Calculated properties

Task: estimate the HSEsol result for BaSbAs [Amm2].
Answer: bulk elastic modulus 40 GPa

Q: What does DFT-PBEsol give for Mo4Ti4C3N [I4mm, tetragonal]?
A: The bulk elastic modulus is 254 GPa.

Task: estimate the hybrid DFT (HSE06) result for AlZnAsTe [R3m, rhombohedral].
Answer: heat of formation -0.6 eV/atom

Q: What does optPBE-vdW give for SrCa2Ga [P4mm]?
A: The heat of formation is -0.2 eV/atom.

Q: What does hybrid DFT (HSE06) give for ordered AlAs0.2Sb0.8 [Imm2, orthorhombic] (constrained to the Ga5AsSb4 lattice)?
A: The computed band gap is 1.6 eV.

Task: estimate the HISS result for BiLiSr [I4_1md, tetragonal].
Answer: computed direct gap Eg,dir 1.199 eV and hole conductivity effective mass (directional harmonic mean) 0.575 m₀

Q: What does DFT (r2SCAN) give for Ti3Si3Mo2Ru4 [I4/mmm, tetragonal]?
A: The mean atomic volume is 14 A^3/atom.

Q: What does DFT-PBEsol give for Mo5HfGe2 [P-4m2, tetragonal] (remark: without LO-TO splitting)?
A: The highest optical phonon frequency at Γ is 309 cm⁻¹.

Q: What does MACE-MPA-0 (machine-learned potential) give for SnPb4Te5 [R-3m, rhombohedral] (-3% equibiaxial strain in (0001), other strain components zero) (remark: without LO-TO splitting)?
A: The highest optical phonon frequency at Γ is 147 cm⁻¹.

Q: What does PBEsol+SOC give for HgGa3Ni2Co2 [Fmmm, orthorhombic]?
A: The electronic density of states near the Fermi level (within about 0.4 eV) is 0.629 states/eV per atom, the maximum atom-resolved spin moment is 0.718 μB and the magnitude of the largest atomic orbital magnetic moment is 0.049 μB.

Task: estimate the HSE06+D3(BJ) result for ZrVBr6 [P-31m] (at 4.5 GPa).
Answer: net spin moment 0.0 Bohr magnetons per atom

Task: estimate the OFR2 result for BiAlCd2O6 [R3, rhombohedral].
Answer: computed band gap 0.8 eV

Q: What does SCAN give for Al4P2AsSb [Pmm2, orthorhombic]?
A: The mean atomic volume is 23 A^3/atom.

Task: estimate the TASK result for AlGa3PAs3 [Pmm2, orthorhombic] (-3% isotropic strain within the (001) plane).
Answer: computed direct gap Eg,dir 2.207 eV

Q: What does PET-MAD-S 1.6+D3(BJ) (machine-learned potential) give for In4BP3Sb2 [Cm, monoclinic]?
A: The heat of formation is -0.1 eV/atom.

Task: estimate the GFN1-xTB (tight binding) result for SnGeSi4 [P3m1, trigonal].
Answer: Voigt–Reuss–Hill shear modulus 33.06 GPa, E_Hill 86.27 GPa, elastic stiffness c11 117.9 GPa, elastic stiffness c12 51.06 GPa, elastic stiffness c13 45.52 GPa and elastic stiffness c33 144.9 GPa